| formula | symmetry | system | theory | CBM depth below vacuum [eV] | measured |
|---|---|---|---|---|---|
| wurtzite AlAs(10-10) surface | - | film thickness 10.4 Å | revPBE | 3.55 | AlAs (F-43m): electron affinity = 3.5 eV (approximate value) |
| gallium sulfide (GaS) | R-3m, rhombohedral | 2D slab, thickness 1 layer | HSE06@PBE | 3.23 | - |